DFT results

With rSCAN, we obtain for Be2TeO [P-4m2] a density of states within about 0.4 eV of the Fermi level of 0.112 states/eV per atom.